Calculated properties

With rev-vdW-DF2, we obtain for gold ad-atom on a single freestanding sheet of 2H-phase WSe2 (remark: its spin or shape changed in this method; not checked against measurements) a binding energy of the free neutral atom to the sheet (positive if bound) of 0.87 eV.